Task: estimate the optB88-vdW result for a neutral Mo vacancy (site 3 of 3) in Mo3ReTe8 (space group Pmm2) (24-atom cell).
Answer: near-Fermi-level density of states (DOS, window half-width ≈ 0.4 eV) 0.500 states/eV per atom

Q: What does GGA-PBEsol give for Cu substituting for Co in CoP (space group Pnma) (1 in 16)?
A: The near-Fermi-level density of states (DOS, window half-width ≈ 0.4 eV) is 0.517 states/eV per atom.

Q: What does GFN1-xTB (tight binding) give for a neutral Cu interstitial in Si4CGe3 (space group Cm) (32-atom cell)?
A: The near-Fermi-level density of states (DOS, window half-width ≈ 0.4 eV) is 0.135 states/eV per atom.

Q: What does LDA give for an atomically thin sheet of SnZrSSe3?
A: The near-Fermi-level density of states (DOS, window half-width ≈ 0.4 eV) is 0.193 states/eV per atom.

Task: estimate the GGA-PBEsol result for a neutral vacant indium site (VIn) in L12 InAg3 (32-atom cell) (remark: doubtful).
Answer: near-Fermi-level density of states (DOS, window half-width ≈ 0.4 eV) 0.287 states/eV per atom

Q: What does GGA-PBE give for substitutional niobium (NbW) in wolfram (W) (space group Im-3m) (1 in 32)?
A: The near-Fermi-level density of states (DOS, window half-width ≈ 0.4 eV) is 0.453 states/eV per atom.

Task: estimate the RPBE result for a neutral lead antisite on the silicon site (PbSi) in a sheet of Pb3SiC2 (24-atom cell).
Answer: near-Fermi-level density of states (DOS, window half-width ≈ 0.4 eV) 0.327 states/eV per atom

Task: estimate the r²SCAN+rVV10 result for selenium-site phosphorus (PSe) (site 2 of 5) in Pt3TeSe5 (space group P3m1) (1 in 20).
Answer: near-Fermi-level density of states (DOS, window half-width ≈ 0.4 eV) 0.253 states/eV per atom

Q: What does GGA-PBE give for Ge substituting for Al (next to 8 Al, 1 Ti and 3 W) in TiWAl6 (space group C2/m) (1 in 18)?
A: The near-Fermi-level density of states (DOS, window half-width ≈ 0.4 eV) is 0.346 states/eV per atom.

Task: estimate the LDA result for Si3CGe2 (space group P3m1) (under +2.25% of biaxial strain in the (0001) plane (on the ordered crystal's own axes)).
Answer: near-Fermi-level density of states (DOS, window half-width ≈ 0.4 eV) 0.130 states/eV per atom

Q: What does GGA-PBEsol give for carbon-site nitrogen (N_C) in V2CSi (space group R-3m) (25% N)?
A: The near-Fermi-level density of states (DOS, window half-width ≈ 0.4 eV) is 0.930 states/eV per atom.

Task: estimate the r²SCAN result for W substituting for Zr in rock-salt ZrN (space group Fm-3m) (1 in 16) (remark: doubtful).
Answer: near-Fermi-level density of states (DOS, window half-width ≈ 0.4 eV) 0.316 states/eV per atom

Q: What does optB88-vdW give for a neutral vacant strontium site (VSr) in Rh2Sr (space group Fd-3m) (24-atom cell)?
A: The near-Fermi-level density of states (DOS, window half-width ≈ 0.4 eV) is 1.327 states/eV per atom.

Task: estimate the GGA-PBE result for tellurium-site bismuth (BiTe) (site 2 of 4) in diantimony tritelluride (Sb2Te3) (space group Immm) (16.7% Bi).
Answer: near-Fermi-level density of states (DOS, window half-width ≈ 0.4 eV) 0.556 states/eV per atom

Q: What does r²SCAN give for a neutral titanium antisite on the zirconium site (TiZr) (site 1 of 3) in Ti2Zr3HfN6 (space group Cm) (36-atom cell)?
A: The near-Fermi-level density of states (DOS, window half-width ≈ 0.4 eV) is 0.387 states/eV per atom.

Task: estimate the GGA-PBE result for a neutral silicon antisite on the germanium site (Si_Ge) in V6GeSi (space group Pm-3) (32-atom cell) (remark: doubtful).
Answer: near-Fermi-level density of states (DOS, window half-width ≈ 0.4 eV) 1.144 states/eV per atom, near-EF spin polarization -4.24 % and total spin magnetic moment of the cell 1.767 μ_B